{"compound": "non-crystalline In–Ga–Zn oxide with [In]:[Ga]:[Zn] = 2:3:1", "system": "Ga atom (bonded to 4 O; 3.30 Å from the defect) at interstitial H (charge -1; as a hydroxyl; nearest metals Ga at 2.3 Å, In at 2.7 Å, In at 2.8 Å, In at 3.1 Å and Ga at 3.2 Å)", "method": "r²SCAN", "remark": "not checked against measurements; a learned potential made the glass; it may ionize in a larger cell; metals trap two of the electrons, and in HSE06 such forms are almost never as stable as charge +1; without the cell's charged background, about 0.2 eV higher per unit of positive charge; with the core hole its sign may differ", "Ga 1s BE shift (initial state only) vs. mean Ga BE of the defect-free film [eV]": -0.14, "initial-state ΔBE(Ga 1s) vs. the same atom without the defect [eV]": -0.14}
{"compound": "amorphous gallium-zinc oxide (1:2 Ga:Zn)", "system": "Ga atom (with a share of the trapped electrons; neighbours O at 1.90, 1.96 and 1.97 Å; nearest metal Zn at 2.38 Å; 2.71 Å from the defect) at an O vacancy holding one H (charge -1; as H on metal; the missing O was bonded to 1 Ga and 2 Zn; nearest metals Zn at 1.3 Å, Zn at 2.0 Å, Ga at 2.7 Å, Ga at 3.2 Å and Ga at 3.4 Å)", "method": "r²SCAN", "remark": "not checked against measurements; a learned potential made the glass; metals trap two of the electrons, and in HSE06 such forms are almost never as stable as charge +1; without the cell's charged background, about 0.2 eV higher per unit of positive charge; with the core hole its sign may differ", "Ga 1s BE shift (initial state only) vs. mean Ga BE of the defect-free film [eV]": -0.08, "initial-state ΔBE(Ga 1s) vs. the same atom without the defect [eV]": -0.21}
{"compound": "amorphous In-Ga oxide (In:Ga = 2:1)", "system": "Ga atom (bonded to 4 O; 3.24 Å from the defect) at interstitial H (charge +1; as a hydroxyl; nearest metals In at 2.3 Å, In at 2.6 Å, In at 2.7 Å, In at 2.7 Å and Ga at 3.0 Å)", "method": "r²SCAN", "remark": "not checked against measurements; a learned potential made the glass; without the cell's charged background, about 0.2 eV higher per unit of positive charge; with the core hole its sign may differ", "Ga 1s BE shift (initial state only) vs. mean Ga BE of the defect-free film [eV]": 0.29, "initial-state ΔBE(Ga 1s) vs. the same atom without the defect [eV]": -0.09}
{"compound": "amorphous gallium-zinc oxide (5:1 Ga:Zn)", "system": "Ga atom (bonded to 4 O; 3.80 Å from the defect) at an O vacancy holding two H (charge +2; as one H on metal and a hydroxyl; the missing O was bonded to 2 Ga and 1 Zn; nearest metals Ga at 1.8 Å, Ga at 2.1 Å, Zn at 2.5 Å, Ga at 2.9 Å and Ga at 3.1 Å)", "method": "r²SCAN", "remark": "not checked against measurements; a learned potential made the glass; without the cell's charged background, about 0.2 eV higher per unit of positive charge; with the core hole its sign may differ", "Ga 1s BE shift (initial state only) vs. mean Ga BE of the defect-free film [eV]": 0.10, "initial-state ΔBE(Ga 1s) vs. the same atom without the defect [eV]": 0.05}
{"compound": "amorphous In-Ga-Zn oxide (In:Ga:Zn = 5:1:6)", "system": "Ga atom (bonded to 4 O; 3.86 Å from the defect) at interstitial H (charge +1; as a hydroxyl; nearest metals Zn at 2.4 Å, Ga at 2.5 Å, In at 2.7 Å, In at 2.7 Å and In at 3.0 Å)", "method": "r²SCAN", "remark": "not checked against measurements; a learned potential made the glass; includes a lasting rearrangement of the glass; without the cell's charged background, about 0.2 eV higher per unit of positive charge; with the core hole its sign may differ", "Ga 1s BE shift (initial state only) vs. mean Ga BE of the defect-free film [eV]": -0.21, "initial-state ΔBE(Ga 1s) vs. the same atom without the defect [eV]": 0.02}
{"compound": "amorphous Ga-Zn oxide (Ga:Zn = 1:1)", "system": "Ga atom (bonded to 4 O; 3.80 Å from the defect) at interstitial H (charge -1; as H on metal; nearest metals Zn at 1.6 Å, Zn at 2.0 Å, Zn at 3.2 Å, Ga at 3.2 Å and Zn at 3.5 Å)", "method": "r²SCAN", "remark": "not checked against measurements; a learned potential made the glass; usually not the lowest form at this charge; without the cell's charged background, about 0.2 eV higher per unit of positive charge; with the core hole its sign may differ", "Ga 1s BE shift (initial state only) vs. mean Ga BE of the defect-free film [eV]": 0.60, "initial-state ΔBE(Ga 1s) vs. the same atom without the defect [eV]": -0.09}
{"compound": "non-crystalline In–Ga–Zn oxide with [In]:[Ga]:[Zn] = 2:1:2", "system": "Ga atom (bonded to 4 O; 2.82 Å from the defect) at an O vacancy (charge +2; the missing O was bonded to 2 In, 1 Ga and 1 Zn; nearest metals Zn at 2.0 Å, Ga at 2.5 Å, In at 2.6 Å, In at 2.7 Å and Ga at 2.8 Å)", "method": "r²SCAN", "remark": "not checked against measurements; a learned potential made the glass; without the cell's charged background, about 0.2 eV higher per unit of positive charge; with the core hole its sign may differ", "Ga 1s BE shift (initial state only) vs. mean Ga BE of the defect-free film [eV]": -0.03, "initial-state ΔBE(Ga 1s) vs. the same atom without the defect [eV]": -0.13}
{"compound": "amorphous gallium-zinc oxide (2:1 Ga:Zn)", "system": "Ga atom (bonded to 5 O; to 4 O without the defect; 3.34 Å from the defect) at an O vacancy (charge 0; the missing O was bonded to 2 Ga and 1 Zn; nearest metals Zn at 1.5 Å, Ga at 1.6 Å, Ga at 1.8 Å, Ga at 3.1 Å and Ga at 3.3 Å)", "method": "r²SCAN", "remark": "not checked against measurements; a learned potential made the glass; with the core hole its sign may differ", "Ga 1s BE shift (initial state only) vs. mean Ga BE of the defect-free film [eV]": -0.39, "initial-state ΔBE(Ga 1s) vs. the same atom without the defect [eV]": -0.29}
{"compound": "non-crystalline Ga₂O₃", "system": "Ga atom (with a share of the trapped electrons; neighbours O at 1.88, 1.92 and 1.93 Å; nearest metal Ga at 2.78 Å; 1.42 Å from the defect) at an O vacancy (charge 0; the missing O was bonded to 3 Ga; nearest metals Ga at 1.4 Å, Ga at 1.7 Å, Ga at 2.5 Å, Ga at 3.3 Å and Ga at 3.4 Å)", "method": "r²SCAN", "remark": "not checked against measurements; a learned potential made the glass; with the core hole its sign may differ", "Ga 1s BE shift (initial state only) vs. mean Ga BE of the defect-free film [eV]": 0.15, "initial-state ΔBE(Ga 1s) vs. the same atom without the defect [eV]": 0.00}
{"compound": "non-crystalline In–Ga–Zn oxide with [In]:[Ga]:[Zn] = 4:1:1", "system": "Ga atom (bonded to 4 O; 2.85 Å from the defect) at an O vacancy with one H 4.2 Å away (charge -1; as H on metal; the missing O was bonded to 1 In and 2 Ga; the metals nearest to the vacant site are Zn at 1.7 Å, In at 1.8 Å, In at 2.3 Å, In at 2.4 Å and Ga at 3.5 Å)", "method": "r²SCAN", "remark": "not checked against measurements; a learned potential made the glass; metals trap two of the electrons, and in HSE06 such forms are almost never as stable as charge +1; without the cell's charged background, about 0.2 eV higher per unit of positive charge; with the core hole its sign may differ", "Ga 1s BE shift (initial state only) vs. mean Ga BE of the defect-free film [eV]": -0.14, "initial-state ΔBE(Ga 1s) vs. the same atom without the defect [eV]": -0.20}
{"compound": "non-crystalline InGaZnO₄", "system": "Ga atom (bonded to 4 O; 3.54 Å from the defect) at interstitial H (charge +1; as a hydroxyl; nearest metals Ga at 2.6 Å, In at 2.7 Å, In at 2.7 Å, Ga at 3.0 Å and Zn at 3.4 Å)", "method": "r²SCAN", "remark": "not checked against measurements; a learned potential made the glass; includes a lasting rearrangement of the glass; without the cell's charged background, about 0.2 eV higher per unit of positive charge; with the core hole its sign may differ", "Ga 1s BE shift (initial state only) vs. mean Ga BE of the defect-free film [eV]": -0.06, "initial-state ΔBE(Ga 1s) vs. the same atom without the defect [eV]": -0.04}
{"compound": "amorphous In-Ga-Zn oxide (In:Ga:Zn = 1:1:2)", "system": "Ga atom (bonded to 4 O; 3.70 Å from the defect) at an O vacancy (charge 0; the missing O was bonded to 2 In and 1 Ga; nearest metals Ga at 1.5 Å, In at 1.7 Å, In at 2.2 Å, Ga at 3.3 Å and Ga at 3.5 Å)", "method": "r²SCAN", "remark": "not checked against measurements; a learned potential made the glass; with the core hole its sign may differ", "Ga 1s BE shift (initial state only) vs. mean Ga BE of the defect-free film [eV]": 0.25, "initial-state ΔBE(Ga 1s) vs. the same atom without the defect [eV]": -0.11}
{"compound": "amorphous Ga-Zn oxide (Ga:Zn = 1:5)", "system": "Ga atom (with a share of the trapped electrons; neighbours O at 1.87, 1.87 and 1.89 Å; nearest metal Ga at 2.50 Å; 1.58 Å from the defect) at an O vacancy with one H 2.3 Å away (charge -1; as H on metal; the missing O was bonded to 2 Ga and 1 Zn; the metals nearest to the vacant site are Ga at 1.6 Å, Ga at 1.8 Å, Zn at 2.5 Å, Zn at 2.9 Å and Zn at 3.3 Å)", "method": "r²SCAN", "remark": "not checked against measurements; a learned potential made the glass; metals trap two of the electrons, and in HSE06 such forms are almost never as stable as charge +1; without the cell's charged background, about 0.2 eV higher per unit of positive charge; with the core hole its sign may differ", "Ga 1s BE shift (initial state only) vs. mean Ga BE of the defect-free film [eV]": -0.12, "initial-state ΔBE(Ga 1s) vs. the same atom without the defect [eV]": 0.08}
{"compound": "non-crystalline In–Ga–Zn oxide with [In]:[Ga]:[Zn] = 1:3:6", "system": "Ga atom (bonded to 4 O; 2.76 Å from the defect) at interstitial H (charge +1; as a hydroxyl; nearest metals Zn at 2.4 Å, Zn at 2.4 Å, Zn at 2.6 Å, Ga at 2.8 Å and Zn at 2.8 Å)", "method": "r²SCAN", "remark": "not checked against measurements; a learned potential made the glass; includes a lasting rearrangement of the glass; without the cell's charged background, about 0.2 eV higher per unit of positive charge; with the core hole its sign may differ", "Ga 1s BE shift (initial state only) vs. mean Ga BE of the defect-free film [eV]": -0.39, "initial-state ΔBE(Ga 1s) vs. the same atom without the defect [eV]": 0.08}
{"compound": "non-crystalline In–Ga–Zn oxide with [In]:[Ga]:[Zn] = 5:1:3", "system": "Ga atom (bonded to 4 O; 3.08 Å from the defect) at an O vacancy holding one H (charge -1; as H on metal; the missing O was bonded to 4 In; nearest metals In at 1.8 Å, In at 1.9 Å, In at 2.1 Å, In at 2.8 Å and Ga at 3.7 Å)", "method": "r²SCAN", "remark": "not checked against measurements; a learned potential made the glass; it may ionize in a larger cell; metals trap two of the electrons, and in HSE06 such forms are almost never as stable as charge +1; without the cell's charged background, about 0.2 eV higher per unit of positive charge; with the core hole its sign may differ", "Ga 1s BE shift (initial state only) vs. mean Ga BE of the defect-free film [eV]": -0.01, "initial-state ΔBE(Ga 1s) vs. the same atom without the defect [eV]": -0.12}
{"compound": "non-crystalline In–Ga–Zn oxide with [In]:[Ga]:[Zn] = 1:3:2", "system": "Ga atom (bonded to 4 O; 2.80 Å from the defect) at interstitial H (charge -1; as H on metal; nearest metals Zn at 1.8 Å, In at 2.0 Å, Zn at 2.6 Å, Ga at 2.8 Å and Ga at 2.9 Å)", "method": "r²SCAN", "remark": "not checked against measurements; a learned potential made the glass; usually not the lowest form at this charge; without the cell's charged background, about 0.2 eV higher per unit of positive charge; with the core hole its sign may differ", "Ga 1s BE shift (initial state only) vs. mean Ga BE of the defect-free film [eV]": -0.37, "initial-state ΔBE(Ga 1s) vs. the same atom without the defect [eV]": -0.16}